Relaxed structures from a DFT study of Mn on W's site at the ⟨100⟩ edge dislocation in W (Im-3m)

They can include metastable forms and reference structures, such as a clean host or a free molecule. Learned potentials proposed many of the starting structures, and made any amorphous part.

The defect in the dipole's cell (MnW587, net moment 1.8 μB), relaxed in PBEsol with the first 384 atoms held:
588
Lattice="33.445 0 0 0.0809 31.2054 2.2307 0 0 8.9226" pbc="T T T"
W 2.45 0.112 2.232
W 15.821 0.064 2.232
W 5.795 0.27 2.232
W 12.425 0.322 2.232
W 9.115 0.389 2.233
W 17.658 2.068 2.232
W 0.664 2.185 2.232
W 3.999 2.333 2.232
W 14.274 2.309 2.232
W 7.396 2.539 2.232
W 10.779 2.627 2.232
W 22.636 4.068 2.231
W 25.859 4.076 2.231
W 19.402 4.161 2.232
W 29.096 4.163 2.231
W 16.137 4.323 2.232
W 32.348 4.284 2.231
W 2.171 4.414 2.232
W 12.809 4.541 2.233
W 5.481 4.56 2.232
W 8.957 4.834 2.232
W 21.084 6.326 2.231
W 24.266 6.288 2.231
W 27.449 6.329 2.231
W 17.896 6.437 2.232
W 30.641 6.422 2.231
W 0.392 6.541 2.232
W 14.69 6.59 2.232
W 3.595 6.667 2.232
W 11.393 6.681 2.233
W 6.807 6.814 2.232
W 22.718 8.534 2.231
W 25.854 8.534 2.232
W 19.59 8.608 2.232
W 28.993 8.598 2.231
W 16.487 8.743 2.232
W 32.126 8.707 2.232
W 1.792 8.837 2.232
W 13.454 8.913 2.232
W 4.85 8.987 2.232
W 7.802 9.185 2.233
W 10.563 9.183 2.232
W 21.205 10.814 2.231
W 24.3 10.77 2.231
W 27.401 10.803 2.231
W 18.135 10.932 2.232
W 30.495 10.9 2.231
W 0.12 11.032 2.232
W 15.109 11.109 2.232
W 3.159 11.185 2.232
W 12.132 11.34 2.232
W 6.156 11.366 2.233
W 9.147 11.52 2.232
W 22.769 13.034 2.231
W 25.846 13.027 2.231
W 19.71 13.134 2.232
W 28.918 13.105 2.231
W 31.969 13.237 2.232
W 16.683 13.304 2.232
W 1.557 13.392 2.232
W 13.679 13.516 2.232
W 4.576 13.559 2.232
W 7.603 13.698 2.233
W 10.657 13.694 2.232
W 18.22 15.505 2.232
W 33.437 15.603 2.232
W 15.21 15.702 2.232
W 3.022 15.76 2.233
W 6.063 15.893 2.233
W 9.124 15.944 2.233
W 12.184 15.875 2.233
W 1.46 17.969 2.232
W 4.512 18.101 2.233
W 13.72 18.072 2.232
W 7.584 18.179 2.233
W 10.661 18.172 2.233
W 2.935 20.306 2.233
W 6.028 20.403 2.233
W 9.13 20.437 2.233
W 12.224 20.392 2.233
W 4.436 22.608 2.233
W 13.839 22.598 2.232
W 7.576 22.673 2.232
W 10.712 22.672 2.233
W 2.789 24.784 2.233
W 5.981 24.877 2.233
W 9.164 24.918 2.233
W 12.345 24.88 2.233
W 4.334 27.044 2.233
W 14.027 27.045 2.232
W 7.571 27.131 2.233
W 10.794 27.138 2.233
W 2.628 29.161 2.232
W 5.926 29.295 2.233
W 12.462 29.318 2.232
W 9.198 29.371 2.233
W 0.782 0.036 4.463
W 4.119 0.189 4.463
W 14.101 0.205 4.463
W 7.46 0.346 4.463
W 10.766 0.388 4.463
W 32.454 2.115 4.462
W 15.971 2.182 4.463
W 2.324 2.257 4.463
W 5.684 2.424 4.463
W 12.457 2.529 4.462
W 9.075 2.605 4.463
W 21.022 4.102 4.462
W 24.245 4.059 4.462
W 27.475 4.113 4.462
W 17.77 4.238 4.462
W 30.719 4.221 4.462
W 0.532 4.348 4.462
W 14.488 4.428 4.463
W 3.808 4.481 4.462
W 7.179 4.674 4.463
W 10.594 4.912 4.462
W 22.674 6.297 4.462
W 25.855 6.3 4.462
W 19.489 6.374 4.462
W 29.042 6.37 4.462
W 16.29 6.512 4.463
W 32.237 6.48 4.462
W 1.988 6.603 4.462
W 5.187 6.731 4.463
W 13.061 6.655 4.463
W 8.479 6.904 4.462
W 24.284 8.525 4.462
W 21.151 8.563 4.462
W 27.423 8.559 4.462
W 30.56 8.65 4.462
W 18.032 8.67 4.462
W 0.24 8.77 4.463
W 14.951 8.826 4.463
W 3.329 8.908 4.463
W 11.968 9.009 4.462
W 6.335 9.067 4.464
W 9.197 9.36 4.463
W 22.75 10.782 4.462
W 25.85 10.777 4.462
W 28.95 10.845 4.462
W 19.666 10.865 4.462
W 16.614 11.014 4.463
W 32.033 10.962 4.462
W 1.644 11.107 4.463
W 13.614 11.212 4.463
W 4.661 11.273 4.463
W 7.637 11.475 4.463
W 10.658 11.481 4.463
W 24.307 13.019 4.462
W 21.236 13.073 4.462
W 27.384 13.057 4.462
W 18.192 13.211 4.462
W 30.446 13.166 4.462
W 0.043 13.313 4.463
W 15.179 13.408 4.463
W 3.068 13.475 4.463
W 6.085 13.639 4.463
W 12.176 13.619 4.463
W 9.13 13.722 4.463
W 31.923 15.524 4.463
W 16.715 15.603 4.463
W 1.507 15.683 4.463
W 4.54 15.831 4.463
W 13.7 15.797 4.463
W 7.59 15.933 4.464
W 10.656 15.926 4.463
W 2.984 18.04 4.463
W 15.238 17.995 4.463
W 12.194 18.133 4.463
W 6.046 18.15 4.464
W 9.123 18.187 4.464
W 13.764 20.341 4.463
W 4.48 20.361 4.463
W 7.579 20.429 4.463
W 10.68 20.424 4.464
W 2.869 22.557 4.463
W 6.007 22.647 4.463
W 12.279 22.643 4.463
W 9.146 22.681 4.463
W 4.387 24.836 4.464
W 13.94 24.833 4.463
W 7.574 24.906 4.463
W 10.756 24.91 4.463
W 2.711 26.986 4.463
W 5.955 27.093 4.463
W 9.185 27.148 4.463
W 12.408 27.104 4.463
W 4.28 29.231 4.463
W 14.113 29.237 4.463
W 7.566 29.345 4.463
W 10.829 29.363 4.463
W 2.45 0.112 6.693
W 15.821 0.064 6.694
W 5.795 0.27 6.694
W 12.425 0.322 6.694
W 9.115 0.389 6.694
W 17.658 2.068 6.693
W 0.664 2.185 6.693
W 3.999 2.333 6.693
W 14.274 2.309 6.694
W 7.396 2.539 6.694
W 10.779 2.627 6.694
W 22.636 4.068 6.693
W 25.859 4.076 6.693
W 19.402 4.161 6.693
W 29.096 4.163 6.693
W 16.137 4.323 6.693
W 32.348 4.284 6.693
W 2.171 4.414 6.693
W 12.809 4.541 6.694
W 5.481 4.56 6.694
W 8.957 4.834 6.694
W 21.084 6.326 6.693
W 24.266 6.288 6.693
W 27.449 6.329 6.693
W 17.896 6.437 6.693
W 30.641 6.422 6.693
W 0.392 6.541 6.693
W 14.69 6.59 6.693
W 3.595 6.667 6.693
W 11.393 6.681 6.694
W 6.807 6.814 6.693
W 22.718 8.534 6.693
W 25.854 8.534 6.693
W 19.59 8.608 6.693
W 28.993 8.598 6.693
W 16.487 8.743 6.693
W 32.126 8.707 6.693
W 1.792 8.837 6.693
W 13.454 8.913 6.693
W 4.85 8.987 6.694
W 7.802 9.185 6.694
W 10.563 9.183 6.694
W 21.205 10.814 6.693
W 24.3 10.77 6.692
W 27.401 10.803 6.693
W 18.135 10.932 6.693
W 30.495 10.9 6.693
W 0.12 11.032 6.693
W 15.109 11.109 6.693
W 3.159 11.185 6.693
W 12.132 11.34 6.693
W 6.156 11.366 6.694
W 9.147 11.52 6.694
W 22.769 13.034 6.693
W 25.846 13.027 6.693
W 19.71 13.134 6.693
W 28.918 13.105 6.693
W 31.969 13.237 6.693
W 16.683 13.304 6.693
W 1.557 13.392 6.693
W 13.679 13.516 6.694
W 4.576 13.559 6.694
W 7.603 13.698 6.694
W 10.657 13.694 6.694
W 18.22 15.505 6.693
W 33.437 15.603 6.694
W 15.21 15.702 6.693
W 3.022 15.76 6.694
W 6.063 15.893 6.694
W 9.124 15.944 6.694
W 12.184 15.875 6.694
W 1.46 17.969 6.694
W 4.512 18.101 6.694
W 13.72 18.072 6.694
W 7.584 18.179 6.694
W 10.661 18.172 6.694
W 2.935 20.306 6.694
W 6.028 20.403 6.694
W 9.13 20.437 6.694
W 12.224 20.392 6.694
W 4.436 22.608 6.694
W 13.839 22.598 6.694
W 7.576 22.673 6.694
W 10.712 22.672 6.694
W 2.789 24.784 6.694
W 5.981 24.877 6.694
W 9.164 24.918 6.694
W 12.345 24.88 6.694
W 4.334 27.044 6.694
W 14.027 27.045 6.694
W 7.571 27.131 6.694
W 10.794 27.138 6.694
W 2.628 29.161 6.694
W 5.926 29.295 6.694
W 12.462 29.318 6.694
W 9.198 29.371 6.694
W 0.782 0.036 8.924
W 4.119 0.189 8.924
W 14.101 0.205 8.925
W 7.46 0.346 8.925
W 10.766 0.388 8.925
W 32.454 2.115 8.924
W 15.971 2.182 8.924
W 2.324 2.257 8.924
W 5.684 2.424 8.925
W 12.457 2.529 8.924
W 9.075 2.605 8.925
W 21.022 4.102 8.924
W 24.245 4.059 8.924
W 27.475 4.113 8.924
W 17.77 4.238 8.924
W 30.719 4.221 8.924
W 0.532 4.348 8.924
W 14.488 4.428 8.925
W 3.808 4.481 8.924
W 7.179 4.674 8.924
W 10.594 4.912 8.924
W 22.674 6.297 8.924
W 25.855 6.3 8.924
W 19.489 6.374 8.924
W 29.042 6.37 8.923
W 16.29 6.512 8.924
W 32.237 6.48 8.924
W 1.988 6.603 8.924
W 5.187 6.731 8.925
W 13.061 6.655 8.925
W 8.479 6.904 8.924
W 24.284 8.525 8.924
W 21.151 8.563 8.924
W 27.423 8.559 8.924
W 30.56 8.65 8.924
W 18.032 8.67 8.924
W 0.24 8.77 8.924
W 14.951 8.826 8.924
W 3.329 8.908 8.924
W 11.968 9.009 8.924
W 6.335 9.067 8.925
W 9.196 9.36 8.925
W 22.75 10.782 8.924
W 25.85 10.777 8.924
W 28.95 10.845 8.924
W 19.666 10.865 8.924
W 16.614 11.014 8.925
W 32.033 10.962 8.924
W 1.644 11.107 8.925
W 13.614 11.212 8.924
W 4.661 11.273 8.925
W 7.637 11.475 8.925
W 10.658 11.481 8.925
W 24.307 13.019 8.924
W 21.236 13.073 8.924
W 27.384 13.057 8.924
W 18.192 13.211 8.924
W 30.446 13.166 8.924
W 0.043 13.313 8.925
W 15.179 13.408 8.924
W 3.068 13.475 8.924
W 6.085 13.639 8.925
W 12.176 13.619 8.925
W 9.13 13.722 8.925
W 31.923 15.524 8.924
W 16.715 15.603 8.924
W 1.507 15.683 8.924
W 4.54 15.831 8.924
W 13.7 15.797 8.924
W 7.59 15.933 8.924
W 10.656 15.926 8.924
W 2.984 18.04 8.924
W 15.238 17.995 8.924
W 12.194 18.133 8.924
W 6.046 18.15 8.924
W 9.123 18.187 8.924
W 13.764 20.341 8.924
W 4.48 20.361 8.924
W 7.579 20.429 8.924
W 10.68 20.424 8.924
W 2.869 22.557 8.924
W 6.007 22.647 8.924
W 12.279 22.643 8.924
W 9.146 22.681 8.924
W 4.387 24.836 8.924
W 13.94 24.833 8.924
W 7.574 24.906 8.924
W 10.756 24.91 8.924
W 2.711 26.986 8.924
W 5.955 27.093 8.924
W 9.185 27.148 8.924
W 12.408 27.104 8.924
W 4.28 29.231 8.924
W 14.113 29.237 8.924
W 7.566 29.345 8.924
W 10.829 29.363 8.924
W 24.232 1.834 2.231
W 20.968 1.888 2.232
W 27.503 1.909 2.231
W 30.801 2.044 2.232
W 21.248 15.333 2.231
W 24.307 15.266 2.231
W 27.365 15.318 2.23
W 30.406 15.448 2.231
W 22.776 17.519 2.23
W 25.826 17.518 2.23
W 19.751 17.688 2.231
W 28.851 17.651 2.231
W 31.871 17.815 2.232
W 16.746 17.901 2.232
W 24.284 19.705 2.226
W 27.271 19.849 2.229
W 21.293 19.855 2.229
W 30.269 20.021 2.231
W 18.318 20.094 2.231
W 33.309 20.174 2.232
W 15.294 20.275 2.232
W 22.851 21.992 2.234
W 25.625 22.035 2.236
W 28.579 22.221 2.231
W 19.97 22.288 2.233
W 31.638 22.369 2.232
W 1.303 22.499 2.232
W 16.941 22.463 2.232
W 26.632 24.397 2.231
W 22.051 24.501 2.235
W 29.839 24.539 2.233
W 18.743 24.615 2.231
W 33.039 24.666 2.233
W 15.535 24.77 2.232
W 24.458 26.339 2.196
W 20.638 26.649 2.235
W 27.949 26.642 2.229
W 31.26 26.792 2.232
W 1.082 26.923 2.233
W 17.299 26.882 2.231
W 22.651 28.58 2.238
W 26.023 28.656 2.23
W 19.167 28.892 2.232
W 29.428 28.871 2.232
W 32.764 29.021 2.232
W 15.774 29.137 2.232
W 24.313 30.812 2.233
W 21.004 30.887 2.232
W 27.63 30.93 2.231
W 17.611 31.14 2.232
W 30.978 31.094 2.232
W 22.602 1.843 4.463
W 25.863 1.858 4.462
W 19.318 1.969 4.462
W 29.148 1.974 4.463
W 22.775 15.282 4.462
W 25.839 15.276 4.462
W 19.731 15.408 4.462
W 28.888 15.376 4.462
W 24.301 17.492 4.462
W 21.254 17.584 4.462
W 27.343 17.572 4.462
W 30.36 17.733 4.462
W 18.25 17.797 4.462
W 33.386 17.894 4.462
W 22.774 19.722 4.462
W 25.789 19.741 4.462
W 28.767 19.936 4.462
W 19.814 19.988 4.463
W 31.785 20.1 4.462
W 1.396 20.244 4.463
W 16.814 20.192 4.462
W 24.223 21.867 4.462
W 27.091 22.14 4.461
W 21.453 22.183 4.463
W 30.099 22.298 4.462
W 18.475 22.379 4.463
W 33.19 22.436 4.463
W 15.397 22.537 4.463
W 24.961 24.317 4.464
W 20.374 24.542 4.462
W 28.238 24.474 4.462
W 31.442 24.603 4.463
W 1.193 24.727 4.463
W 17.141 24.695 4.463
W 22.842 26.289 4.463
W 26.253 26.538 4.462
W 29.619 26.724 4.463
W 18.95 26.773 4.462
W 32.898 26.859 4.463
W 15.663 26.968 4.463
W 24.353 28.583 4.462
W 20.97 28.677 4.463
W 27.745 28.78 4.462
W 31.104 28.949 4.463
W 17.464 29.022 4.462
W 0.975 29.092 4.463
W 22.663 30.818 4.462
W 25.967 30.856 4.462
W 19.329 31.001 4.462
W 29.308 31.015 4.463
W 32.646 31.17 4.462
W 24.233 1.834 6.693
W 20.967 1.89 6.693
W 27.503 1.91 6.693
W 30.8 2.043 6.693
W 21.248 15.333 6.694
W 24.307 15.266 6.693
W 27.365 15.318 6.693
W 30.406 15.448 6.693
W 22.776 17.519 6.695
W 25.826 17.518 6.694
W 19.751 17.688 6.693
W 28.851 17.651 6.693
W 31.871 17.815 6.693
W 16.746 17.901 6.693
W 24.284 19.705 6.699
W 27.271 19.849 6.695
W 21.293 19.855 6.696
W 30.269 20.021 6.693
W 18.318 20.094 6.693
W 33.309 20.174 6.693
W 15.294 20.275 6.693
W 22.851 21.991 6.691
W 25.625 22.035 6.688
W 28.579 22.221 6.693
W 19.97 22.288 6.692
W 31.638 22.369 6.693
W 1.303 22.499 6.693
W 16.941 22.463 6.693
W 26.634 24.397 6.693
W 22.054 24.5 6.689
W 29.839 24.539 6.692
W 18.743 24.614 6.694
W 33.039 24.666 6.693
W 15.535 24.77 6.693
W 24.459 26.339 6.729
W 20.638 26.648 6.689
W 27.949 26.642 6.696
W 31.26 26.792 6.694
W 1.082 26.923 6.693
W 17.299 26.882 6.694
W 22.651 28.579 6.687
W 26.023 28.656 6.694
W 19.167 28.892 6.693
W 29.428 28.871 6.694
W 32.764 29.022 6.693
W 15.774 29.137 6.693
W 24.313 30.812 6.691
W 21.004 30.887 6.692
W 27.631 30.93 6.694
W 17.611 31.14 6.693
W 30.978 31.094 6.693
W 22.602 1.843 8.923
W 25.863 1.858 8.923
W 19.318 1.969 8.924
W 29.148 1.973 8.924
W 22.775 15.285 8.923
W 25.839 15.279 8.923
W 19.732 15.411 8.924
W 28.888 15.378 8.923
W 24.3 17.498 8.923
W 21.259 17.594 8.923
W 27.339 17.578 8.923
W 30.359 17.734 8.924
W 18.251 17.797 8.924
W 33.386 17.894 8.924
W 22.788 19.76 8.924
W 25.777 19.772 8.924
W 28.766 19.936 8.923
W 19.812 19.986 8.924
W 31.785 20.1 8.924
W 1.396 20.244 8.924
W 16.813 20.192 8.924
W 24.229 22.003 8.923
W 21.452 22.176 8.924
W 27.092 22.151 8.923
W 30.099 22.298 8.923
W 18.475 22.38 8.924
W 33.19 22.436 8.924
W 15.397 22.537 8.924
Mn 25.116 24.281 8.923
W 20.374 24.538 8.924
W 28.253 24.475 8.923
W 31.444 24.602 8.924
W 1.194 24.727 8.924
W 17.142 24.695 8.924
W 22.748 26.36 8.925
W 26.232 26.51 8.924
W 29.622 26.725 8.924
W 18.957 26.773 8.924
W 32.898 26.858 8.924
W 15.663 26.969 8.924
W 24.346 28.589 8.923
W 20.967 28.687 8.924
W 27.732 28.768 8.924
W 31.104 28.95 8.924
W 17.465 29.023 8.924
W 0.975 29.091 8.924
W 22.664 30.818 8.923
W 25.966 30.854 8.924
W 19.327 31.002 8.924
W 29.305 31.013 8.924
W 32.645 31.17 8.924
